gaseous AlH2(OEt), name: ethoxodihydridoaluminium by ωB97X-D3(BJ) → q_Hirshfeld(Al) 0.56 e, Hirshfeld charge q per single-atom H ligand on the central Al -0.16 e, Hirshfeld partial charge of the ethoxo group -0.25 e
gaseous Al(SH)2, name: bis(sulfanyl)aluminium by ωB97X-D3(BJ) → q_Hirshfeld(Al) 0.30 e, Hirshfeld charge on each SH ligand -0.15 e, Al Hirshfeld spin population 0.76, Hirshfeld spin population on each sulfanyl ligand 0.12
gaseous Al(SiMe3)Cl⁺, singlet, rearranged, cation of: chloro(trimethylsilyl)aluminium by ωB97X-D3(BJ) → q_Hirshfeld(Al) 0.54 e, q_Hirshfeld(Cl) -0.01 e
gaseous Al(CF3)Cl2⁺, doublet, cation of: dichloro(trifluoromethyl)aluminium by ωB97X-D3(BJ) → q_Hirshfeld(Al) 0.74 e, net Hirshfeld charge on the CF3 ligand 0.31 e, Hirshfeld charge on each Cl atom -0.03 e, Al Hirshfeld spin population 0.14, Hirshfeld spin density on the CF3 group 0.77, unpaired spin population on each chlorine from Hirshfeld analysis 0.05
gaseous Al(iPr)⁺, doublet, cation of: isopropylaluminium by ωB97X-D3(BJ) → q_Hirshfeld(Al) 0.73 e, iPr group charge (Hirshfeld) 0.27 e, Al Hirshfeld spin population 0.45, Hirshfeld spin population on the isopropyl ligand 0.55
gaseous Al(CF3)2, name: bis(trifluoromethyl)aluminium by ωB97X-D3(BJ) → q_Hirshfeld(Al) 0.48 e, Hirshfeld charge on each trifluoromethyl ligand -0.24 e, Al Hirshfeld spin population 0.78, Hirshfeld spin population on each trifluoromethyl ligand 0.11
gaseous Al(SiH3)3⁻, doublet, anion of: tris(silyl)aluminium by ωB97X-D3(BJ) → q_Hirshfeld(Al) -0.05 e, Hirshfeld charge on each silyl ligand -0.32 e, Al Hirshfeld spin population 0.66, Hirshfeld spin population on each silyl ligand 0.11
gaseous AlH2(NMe3)⁻, singlet, anion of: dihydrido(trimethylamine)aluminium by ωB97X-D3(BJ) → q_Hirshfeld(Al) -0.45 e, Hirshfeld charge q per single-atom H ligand on the central Al -0.26 e, Hirshfeld charge on the trimethylamine ligand -0.03 e
gaseous AlMe(OH2), name: aqua(methyl)aluminium by ωB97X-D3(BJ) → q_Hirshfeld(Al) 0.08 e, q_Hirshfeld(CH₃) -0.28 e, Hirshfeld charge on the aqua ligand 0.21 e
gaseous Al(NH2), name: amidoaluminium by ωB97X-D3(BJ) → q_Hirshfeld(Al) 0.21 e, Hirshfeld charge on the NH2 ligand -0.21 e
gaseous Al(SiH3)Cl⁻, singlet, anion of: chloro(silyl)aluminium by ωB97X-D3(BJ) → q_Hirshfeld(Al) -0.18 e, q_Hirshfeld(SiH3) -0.43 e, q_Hirshfeld(Cl) -0.40 e
gaseous Al(Me-amd), name: (N,N'-dimethylacetamidinato)aluminium by ωB97X-D3(BJ) → q_Hirshfeld(Al) 0.10 e, Hirshfeld charge on the N,N'-dimethylacetamidinato ligand -0.10 e
gaseous AlMe(vinyl), name: methyl(vinyl)aluminium by ωB97X-D3(BJ) → q_Hirshfeld(Al) 0.39 e, q_Hirshfeld(CH₃) -0.19 e, vinyl group Hirshfeld charge -0.20 e, Al Hirshfeld spin population 0.79, CH3 spin population (Hirshfeld) 0.11, Hirshfeld ρ_spin(vinyl) 0.10
gaseous AlH(OH2)⁺, doublet, cation of: aquahydridoaluminium by ωB97X-D3(BJ) → q_Hirshfeld(Al) 0.69 e, Hirshfeld charge on the terminal H atom bonded to the central Al -0.08 e, Hirshfeld charge on the aqua ligand 0.39 e, Al Hirshfeld spin population 0.81, net Hirshfeld spin population at the lone H ligand of the central Al 0.14, Hirshfeld spin population on the aqua ligand 0.05
gaseous AlMe3(CO), name: carbonyltrimethylaluminium by ωB97X-D3(BJ) → q_Hirshfeld(Al) 0.45 e, Hirshfeld charge on each CH3 ligand -0.22 e, Hirshfeld (stockholder) charge of bound CO 0.21 e
gaseous Al(SiH3)⁻, doublet, anion of: (silyl)aluminium by ωB97X-D3(BJ) → q_Hirshfeld(Al) -0.49 e, q_Hirshfeld(SiH3) -0.51 e, Al Hirshfeld spin population 0.81, Hirshfeld spin population on the SiH₃ ligand 0.19
gaseous Al(MeCp)Me⁻, singlet, rearranged, anion of: methyl(methylcyclopentadienyl)aluminium by ωB97X-D3(BJ) → q_Hirshfeld(Al) 0.00 e
gaseous AlMe2(nBu)⁺, doublet, cation of: butyldimethylaluminium by ωB97X-D3(BJ) → q_Hirshfeld(Al) 0.62 e, Hirshfeld charge on each CH3 ligand -0.07 e, Hirshfeld charge on the butyl ligand 0.53 e, Al Hirshfeld spin population 0.13, Hirshfeld fragment spin population per methyl ligand 0.05, Hirshfeld spin population on the butyl ligand 0.77
gaseous AlMe3(NHMe2), name: (dimethylamine)trimethylaluminium by ωB97X-D3(BJ) → q_Hirshfeld(Al) 0.42 e, Hirshfeld charge on each CH3 ligand -0.25 e, Hirshfeld charge on the dimethylamine ligand 0.33 e
gaseous AlCl2(OMe), name: dichloro(methoxo)aluminium by ωB97X-D3(BJ) → q_Hirshfeld(Al) 0.61 e, lowest Cl Hirshfeld atomic charge -0.20 e, highest Hirshfeld charge on any Cl atom -0.19 e, q_Hirshfeld(OMe) -0.23 e
gaseous AlCl3(NH3)⁺, doublet, cation of: amminetrichloroaluminium by ωB97X-D3(BJ) → q_Hirshfeld(Al) 0.52 e, lowest Cl Hirshfeld atomic charge -0.12 e, highest Hirshfeld charge on any Cl atom 0.08 e, stockholder (Hirshfeld) charge on the ammine group 0.45 e, Al Hirshfeld spin population 0.01, min. Hirshfeld spin on one Cl atom 0.00
gaseous AlMe(iBu), name: isobutyl(methyl)aluminium by ωB97X-D3(BJ) → q_Hirshfeld(Al) 0.36 e, q_Hirshfeld(CH₃) -0.19 e, Hirshfeld charge on the isobutyl ligand -0.17 e, Al Hirshfeld spin population 0.74, CH3 spin population (Hirshfeld) 0.10, Hirshfeld spin population on the isobutyl ligand 0.15
gaseous AlMe(NHtBu)⁺, singlet, cation of: (tert-butylamido)(methyl)aluminium by ωB97X-D3(BJ) → q_Hirshfeld(Al) 0.78 e, q_Hirshfeld(CH₃) -0.01 e, Hirshfeld charge on the tert-butylamido ligand 0.23 e
gaseous AlMe3(thf), name: trimethyl(tetrahydrofuran)aluminium by ωB97X-D3(BJ) → q_Hirshfeld(Al) 0.43 e, Hirshfeld charge on each CH3 ligand -0.25 e, Hirshfeld charge on the tetrahydrofuran ligand 0.32 e